With r2SCAN on HSE06 geometries, we obtain for Ti_Hf–In_Hf in monoclinic HfO2 (charge 0, spin 1/2, about C1 symmetry, nucleus: Ti with 7 O at 1.89 to 2.27 Å, part of the defect, 2.05 Å from the atom with the most spin) (remark: a lower, rearranged state exists) a spin density integrated over the atom's Voronoi cell of -0.035 electrons.

With r2SCAN on HSE06 geometries, we obtain for V_P–Si_Ga in zincblende GaP (charge -1, spin 1/2, about C1 symmetry, nucleus: P with 4 Ga at 2.35 to 2.41 Å, 2.41 Å from the atom with the most spin) (remark: a lower, rearranged state exists) a spin density integrated over the atom's Voronoi cell of 0.070 electrons.

Calculations on Sn_La in hexagonal La2O3 (charge -2, spin 1/2, about C1 symmetry, nucleus: Sn with 3 O at 2.27 to 2.31 Å, part of the defect and with the most spin) with PBEsol on HSE06 geometries (remark: this charge is never the stable one) yield a spin density integrated over the atom's Voronoi cell of 0.353 electrons.

Calculations on Hf_Zr–F_O in baddeleyite (ZrO2) (charge 0, spin 1/2, on the O site with 3 Zr at a mean 2.09 Å, about C1 symmetry, nucleus: Zr with 7 O at 2.07 to 2.26 Å, 3.39 Å from the atom with the most spin) with hybrid DFT (HSE06) yield a spin density integrated over the atom's Voronoi cell of 0.034 electrons, a site-projected net spin of s character (PAW sphere) of 0.004 electrons and a d-orbital spin population in the atom's PAW sphere of 0.026 electrons.

With DD-PBE0 on HSE06 geometries, we obtain for Si_Hf–C_O in ordered Hf0.5Zr0.5O2 [Pc, no. 7] (polar orthorhombic phase, Hf and Zr in alternate (001) planes, charge +1, spin 1/2, on the O site with 2 Hf and 1 Zr at a mean 2.11 Å, about C1 symmetry, nucleus: Si with 3 O at 1.65 to 1.70 Å and 1 C at 1.85 Å, part of the defect, 1.85 Å from the atom with the most spin) a spin density integrated over the atom's Voronoi cell of 0.029 electrons.

With DD-PBE0 on HSE06 geometries, we obtain for Ni_Si in zincblende Si0.5Ge0.5 (an ordered alloy, charge -1, spin 1/2, about Cs symmetry, nucleus: Ni with 4 Ge at 2.29 to 2.35 Å, part of the defect and with the most spin) (remark: not the lowest state that a search found; not HSE06's ground state) a spin density integrated over the atom's Voronoi cell of 0.478 electrons.

With DD-PBE0 on HSE06 geometries, we obtain for Ti_Si–S_C in 4H-SiC (4H polytype, charge 0, spin 1, on the quasi-cubic site of C and the quasi-cubic site of Si, about C3v symmetry, nucleus: Si with 4 C at 1.81 to 1.91 Å, 3.17 Å from the atom with the most spin, mean of 6 alike) a spin density integrated over the atom's Voronoi cell of 0.017 electrons.

Calculations on Co_i–Zn_Si in c-Si (charge -1, spin 1, about C3v symmetry, nucleus: Si with 3 Si at 2.34 Å, 1 Zn at 2.43 Å and 1 Co at 2.65 Å, 2.65 Å from the atom with the most spin, mean of 3 alike) with hybrid DFT (HSE06) yield a spin density integrated over the atom's Voronoi cell of 0.007 electrons, a site-projected net spin of s character (PAW sphere) of 0.004 electrons and a d-orbital spin population in the atom's PAW sphere of 0.001 electrons.

Calculations on Sn_Ga–Mg_Ga in β-Ga2O3 (charge +1, spin 1/2, on the Ga site with 6 O at a mean 2.00 Å and the Ga site with 6 O at a mean 2.00 Å, about C1 symmetry, nucleus: Sn with 6 O at 1.99 to 2.11 Å, part of the defect, 4.82 Å from the atom with the most spin) with PBEsol on HSE06 geometries yield a spin density integrated over the atom's Voronoi cell of 0.000 electrons.

Calculations on Si on In's site next to a vacancy of In in zinc-blende InP [F-43m] (charge -1, spin 1/2, about C1 symmetry, nucleus: P with 3 In at 2.51 to 2.53 Å, 3.95 Å from the atom with the most spin) with hybrid DFT (HSE06) yield a spin density integrated over the atom's Voronoi cell of 0.026 electrons, a site-projected net spin of s character (PAW sphere) of 0.003 electrons and a PAW-sphere p spin population of the atom of 0.013 electrons.

With PBEsol on HSE06 geometries, we obtain for P_Si–F_O in zircon-type ZrSiO4 (charge +1, spin 1/2, about Cs symmetry, nucleus: P with 3 O at 1.54 Å, part of the defect and with the most spin) (remark: this charge is never the stable one) a spin density integrated over the atom's Voronoi cell of 0.455 electrons.

Calculations on interstitial vanadium (V, which isn't a vacancy) in diamond-cubic Ge [Fd-3m] (at the measured lattice, charge +1, spin 2, about Td symmetry, nucleus: Ge with 4 Ge at 2.45 Å, 4.71 Å from the atom with the most spin, mean of 12 alike) with hybrid DFT (HSE06) (remark: a mean over unlike nuclei or directions) yield a spin density integrated over the atom's Voronoi cell of 0.004 electrons, a site-projected net spin of s character (PAW sphere) of 0.001 electrons, a PAW-sphere p spin population of the atom of -0.001 electrons and a d-orbital spin population in the atom's PAW sphere of 0.001 electrons.

Calculations on S_O–Hf_Si in quartz (SiO2) [P3_221, no. 154] (charge +1, spin 1/2, about C1 symmetry, nucleus: Si with 3 O at 1.60 Å and 1 S at 2.13 Å, 2.13 Å from the atom with the most spin) with r2SCAN on HSE06 geometries yield a spin density integrated over the atom's Voronoi cell of 0.004 electrons.

Calculations on N_O–N_O in sinoite (Si2N2O) (charge -1, spin 1/2, about Cs symmetry, nucleus: Si with 1 O at 1.62 Å and 3 N at 1.72 Å, 4.17 Å from the atom with the most spin, mean of 2 alike) with DD-PBE0 on HSE06 geometries (remark: this charge is never the stable one) yield a spin density integrated over the atom's Voronoi cell of 0.003 electrons.

Calculations on Zr_Al–C_N in wurtzite AlN [P6_3mc, no. 186] (charge -1, spin 1/2, about Cs symmetry, nucleus: Zr with 4 N at 2.09 to 2.78 Å and 1 C at 2.14 Å, part of the defect and with the most spin) with r2SCAN on HSE06 geometries yield a spin density integrated over the atom's Voronoi cell of 0.454 electrons.

Calculations on Cd_Sn in rutile SnO2 [P4_2/mnm, no. 136] (charge 0, spin 1, about D2h symmetry, nucleus: Sn with 6 O at 2.06 to 2.07 Å, 4.21 Å from the atom with the most spin, mean of 8 alike) with r2SCAN on HSE06 geometries yield a spin density integrated over the atom's Voronoi cell of 0.000 electrons.

With PBEsol on HSE06 geometries, we obtain for Hg_Mg in MgO [Fm-3m, no. 225] (charge +2, spin 1, about Oh symmetry, nucleus: Hg with 6 O at 2.15 to 2.16 Å, part of the defect and with the most spin) a spin density integrated over the atom's Voronoi cell of 0.392 electrons.

With DD-PBE0 on HSE06 geometries, we obtain for P_Si–Mg_Si in beta-Si3N4 [P6_3/m, no. 176] (charge 0, spin 1/2, about C1 symmetry, nucleus: Si with 4 N at 1.72 to 1.74 Å, 1.74 Å from the atom with the most spin, mean of 2 alike) a spin density integrated over the atom's Voronoi cell of 0.004 electrons.

Calculations on Zr_Al–La_Al in corundum (Al2O3) (charge +2, spin 1/2, about C1 symmetry, nucleus: La with 11 O at 2.13 to 3.07 Å, part of the defect, 4.13 Å from the atom with the most spin) with r2SCAN on HSE06 geometries yield a spin density integrated over the atom's Voronoi cell of 0.035 electrons.

Calculations on P_Si–F_O in zircon-type HfSiO4 (charge +1, spin 1/2, about Cs symmetry, nucleus: P with 3 O at 1.54 Å, part of the defect and with the most spin) with r2SCAN on HSE06 geometries (remark: this charge is never the stable one) yield a spin density integrated over the atom's Voronoi cell of 0.497 electrons.